{"formula": "wurtzite AlN", "sg": "P63mc", "case": "-2.25% uniaxial strain along [11-20], other dimensions held", "xc": "PBEsol", "total energy per atom referenced to zero strain [meV per atom]": 6.599, "uniaxial stress σ (positive in tension) [GPa]": -9.016}